β-Si3N4(0001) with 6.0 NH2 and 6.0 NH per nm², reaction N-SiCl3* + N2H4 → N-SiCl2(NHNH2)* + HCl (co-reactant's ligand exchange; following N-H* + SiCl4 → N-SiCl3* + HCl; the grafted Si is bonded to one NH of the surface), 1.50 nm² cell by transition-state theory on r2SCAN+rVV10 (remark: this method missed its lab check on barriers; the products lie above the transition state) -> decadic logarithm of the rate per available site in 1/s, from the gas phase over the barrier, at 1 Torr and 100 °C -0.6, decadic logarithm of the rate per available site in 1/s, from the gas phase over the barrier, at 1 Torr and 200 °C -0.3, decadic logarithm of the rate per available site in 1/s, from the gas phase over the barrier, at 1 Torr and 300 °C -0.1, decadic logarithm of the rate per available site in 1/s, from the gas phase over the barrier, at 1 Torr and 400 °C 0.1, log10 of the rate constant in s⁻¹ from the adsorbed state at 100 °C 4.3, log10 of the rate constant in s⁻¹ from the adsorbed state at 200 °C 6.2
reaction Co(Me-amd)2(g) + 2 SiH3N(CH3)2(g) → CoSi2(s) + 2 CH3NC(CH3)NCH2(g) + 2 CH3NCH2(g) + 5 H2(g), Me-amd: N,N'-dimethylacetamidinate by ωB97M(2) with measured sublimation enthalpies and rev-vdW-DF2's formation energy of the solid (remark: the same calculation in ωB97M-V missed its lab check) -> ΔrH(298 K) 2.77 eV
bixbyite indium oxide (Ia-3), Cu(In) defect, S6 site of the In sublattice, net charge +2 by PBEsol -> Cu–O distance to the 6 nearest O neighbors 1.97 angstrom
InGaZnO4 (IGZO) (P2/m), Al(Ga)–V(O), ordered-cation model, O site with local environment Ga×1, In×3, mean 2.15 Å, N↑ − N↓ equivalent to 0 μB at q = +2 and 1 μB at q = +1 by HSE06 (remark: one charge is never the lowest (negative U); the pair isn't bound at some charges; from an extrapolated curve; such values missed their lab check) -> lattice relaxation energy in charge state +1, starting from the relaxed structure of charge state +2 0.71 eV, electron–phonon coupling strength (Huang–Rhys factor) in charge state +1, from the geometry of charge state +2 28
dissociative electron attachment to gas-phase BBr producing B⁻ and Br by B2GP-PLYP-D3(BJ)//ωB97X-D3(BJ) (remark: not checked against measurements) -> thermochemical threshold Eth(0 K) 4.04 eV
Mo(110) with one threefold-site O atom per two top-layer Mo atoms (2×1 periodicity), C atom (bonded to O and Ru, and to 2 Mo of the surface) of intact adsorbed tricarbonyl(2,3-dimethylbutadiene)ruthenium, at a coverage of 0.89/nm² by PBEsol ΔSCF on r2SCAN+rVV10 geometries (remark: its lab check passed, but had no case like this; at best metastable, as a reacted form is lower) -> C 1s binding energy (referenced to the Fermi level, calibrated to one measured line) 284.92 eV
a-Al2O3 slab with 7.2 surface OH per nm², reaction [C6H6N]* + W(CO)6 → [C6H6N]W(CO)5* + CO at a full inhibitor layer of aniline (bound by aniline + OH* → C6H6N* + H2O; 4.5 per nm²), less one molecule per cell,, 1.11 nm² surface unit cell, gas-phase pressure of 10 Pa by transition-state theory on r2SCAN+rVV10 (remark: not checked against measurements; one patch of a glass that a learned potential made; the slab has a lower form; with estimated vibrations) -> activation energy for reaction out of the adsorbed state from the Arrhenius equation at 250 °C 1.82 eV, log10(A / s⁻¹) for the reaction from the adsorbed state at 250 °C 12.1, common logarithm of the forward reaction rate coefficient (per second, from the adsorbed state) at 250 °C -5.4, log10 of the backward rate constant (s⁻¹) at 250 °C 4.8, log10 of the reaction probability at 250 °C -18.4
cubic aluminum antimonide, RTA, 300 K by r2SCAN + Boltzmann transport (3- and 4-phonon and isotope scattering) -> frequency below which phonons carry 10% of the heat 0.67 THz, frequency below which phonons carry 50% of the heat 1.9 THz, frequency below which phonons carry 90% of the heat 3.1 THz
unpassivated silicon (100) in the p(2×2) tilted-dimer structure, C atom (bonded to 3 C and N) of intact adsorbed tBuNH2, at a coverage of 0.85/nm² by HSE06 ΔSCF on r2SCAN+rVV10 geometries -> binding energy Eb of the carbon 1s level with respect to the vacuum level of the surface without adsorbates (calibrated to one measured line) 292.09 eV
rhombohedral YOF (R-3m), interstitial Mg, with the pure elements as reservoirs by rev-vdW-DF2 with HSE06 band edges (remark: a lower state may be missing; not checked against measurements) -> defect formation energy at mid-gap 0.60 eV, most stable charge state with the Fermi level at midgap 2 e
alpha-quartz silica (P3221), B(Si)–H(i), energetically preferred configuration in each charge state by DD-r2SCAN (remark: the supercell may bias an open shell's anisotropy; not checked against measurements) -> slope of defect formation energy vs. (001) biaxial tensile strain, charge state +1, Fermi level at VBM 55 meV/%, strain derivative of the defect formation energy for uniaxial stress along [100] (tensile strain positive), charge state +1, EF at the VBM, minimum over defect orientations 15 meV/%, max. dE_f/dε over orientations (uniaxial stress ∥ [100], tensile ε > 0, q = +1, EF = E_VBM) 38 meV/%
thermal ALD of Rh on Rh(111) from Rh(EtCp)(chd), then HI, then H2, doses: 10 Pa for 2 s then 100 Pa for 10 s then 100 Pa for 10 s, with 5 s purges, chd: 1,3-cyclohexadiene by a mean-field microkinetic model on rev-vdW-DF2 (worse than guessing on published processes) (remark: this model missed its lab check; the model has no sink for the precursor's carbon, so any that stays limits growth; no growth of Rh, with solid C favoured; that may be false, as this functional puts deposition too far uphill; not yet steady) -> net growth per cycle (GPC) of Rh at 200 °C 0.037 atoms/nm²